With PBEsol (partly with r2SCAN force constants) + T-matrix and Boltzmann transport, we obtain for W on Ga's site in beta-Ga2O3 in C2/m (octahedral Ga site, charge +3, no free-carrier scattering, 1e20 defects/cm³, averaged over directions) (remark: the same calculation in r2SCAN missed its lab check on dopants that give free carriers; the change in the bonds probably reaches beyond the atoms calculated) a lattice thermal conductivity at 300 K with defect scattering from the mass difference only of 14.4 W/mK.
Calculations on an In atom (neighbours O at 2.05, 2.05, 2.10, 2.10 and 2.50 Å; nearest metal Ga at 3.00 Å; 3.97 Å from the defect) at an O vacancy (charge +1; the missing O was bonded to 3 In and 1 Ga; nearest metals Ga at 1.5 Å, In at 1.9 Å, In at 2.3 Å, In at 2.9 Å and Ga at 3.7 Å) in amorphous multicomponent oxide with In, Ga and Zn cations in a mole ratio of 3:2:1 with r2SCAN (remark: not checked against measurements; a learned potential made the glass; this method's Ga and In couplings were 30 to 70% too small in two measured radicals; the isotropic part lacks core polarization; this form is never the stable one in HSE06) yield an isotropic part of the ¹¹⁵In hyperfine tensor of 95.0 MHz, a ¹¹⁵In A-tensor principal value (smallest by absolute value) of 90.0 MHz, a principal value of A(¹¹⁵In) with the second-largest magnitude of 92.0 MHz and a ¹¹⁵In A-tensor principal value (largest by absolute value) of 102 MHz.
Calculations on the reaction In(CH3)2* + F* + CH4(g) → In(CH3)3* + HF(g) at a top In atom (originally bonded to 3 O and 3 F) on fluorinated In2O3(111) surface of the bixbyite phase at a F coverage of 3.4 nm⁻² (1.78 nm² cell) with HSE06-D3(BJ)//r2SCAN+rVV10 (remark: not checked against measurements; a state may be metastable) yield a reaction energy of the ligand's uptake of 2.18 eV.
With PBEsol + Landauer transport, we obtain for O interstitial at the asymmetric 70° (10 -6 -4 1)/(8 -6 -2 -9) grain boundary in hcp Ru (site ranked 2 of 137 from the most stable by a learned potential, 0.99 solute atoms per nm²) (remark: the same calculation in r2SCAN missed its lab check on pure metals' clean boundaries) a Δγ_GB (specific resistance change from the clean GB) of 0.064 fΩ m², a Sharvin-corrected specific resistance of 0.827 fΩ m², a ⟨R⟩ for electrons impinging from the (10 -6 -4 1) grain of 53.7 %, a ⟨R⟩ for electrons impinging from the (8 -6 -2 -9) grain of 59.3 % and a Landauer conductance divided by cross-sectional area of 0.6834 ×10¹⁵ S/m².
With harmonic transition-state theory on rev-vdW-DF2, we obtain for the formation of MoNF* and H* from Mo(NH)F* on the Mo/N-terminated β-Mo2N(001) slab (remark: this method missed its lab check on barriers) a log10 of the forward rate constant in s⁻¹ at 200 °C of 1.9, a log10 of the forward rate constant in s⁻¹ at 300 °C of 3.9, a log10 of the forward rate constant in s⁻¹ at 400 °C of 5.3 and a log10 k_b (s⁻¹ per site, unit coverages) at 300 °C of 3.5.
With B3LYP-D4/C-PCM, we obtain for the intermediate in the aqueous cleavage of the Si-H bond of Si(SiH3)(OH)2-H (a cluster model of silicon) by HF2⁻ (3 further explicit waters, etchant at 1 mol/L, associative path; at this point: adduct) a Si-H bond distance (bond to the leaving group) of 1.485 Å, an internuclear separation R(Si–F) of the new bond of 1.796 Å and an angle between the newly formed bond and the leaving-group bond of 89 degrees.
With r2SCAN+rVV10, we obtain for CH3F adsorbed on α-cristobalite SiO2(101) with 4.9 single silanols per nm² (coverage 0.61 per nm², intact) a net Bader charge of the adsorbate of 0.01 e and a vacuum level shift upon adsorption of -0.18 eV.
With B2GP-PLYP-D3(BJ)//ωB97X-D3(BJ), we obtain for the gas-phase ion-pair formation e⁻ + CuCl(CNMe) → Cu(CNMe)⁺ + Cl⁻ + e⁻ (CNMe: methyl isocyanide) (remark: not checked against measurements) a thermodynamic threshold energy at 0 K of 7.21 eV.
With vdW-DF2, we obtain for SiH(NMe2)3 adsorbed on bare cubic TaN(100), distorted (coverage 0.65 per nm², intact) (remark: the same calculation in r2SCAN+rVV10 missed its lab check; the thin slab distorts; the surface is metastable, as it has a lower form) a ΔE_ads (negative means binding) of -1.37 eV.
Calculations on a Sb dopant on a Ga site in wurtzite GaN in P63mc, no. 186 (net spin 1 μB at charge +1 and 0 μB at charge 0) with r2SCAN + one-dimensional multiphonon theory with HSE06 coupling (remark: one vibration describes it poorly; near or past the s-wave limit, so it only shows fast capture; such values missed their lab check badly, and real capture can be far faster) yield a direct NMP electron capture cross section, 300 K, charge state +1 of 8.8e-14 cm².
Calculations on gaseous AsH(OMe)⁻ (singlet, anion of: hydrido(methoxo)arsenic) with ωB97X-D3(BJ) yield an E_ZPE of 1.297 eV, a minimum harmonic frequency ω_min of 175 cm^-1 and an ω_max (harmonic) of 3000 cm^-1.
With LAK + Landauer transport, we obtain for Ni substituting for Si at the (110) twin boundary in MnP-type NiSi (2.94 solute atoms per nm²) (remark: the same calculation in r2SCAN missed its lab check on pure metals' clean boundaries; may not be converged) a Δγ_GB (specific resistance change from the clean GB) of 0.42 fΩ m², a Sharvin-corrected specific resistance of 1.60 fΩ m², a mean reflection coefficient for electrons of 49.0 % and a Landauer conductance divided by cross-sectional area of 0.3057 ×10¹⁵ S/m².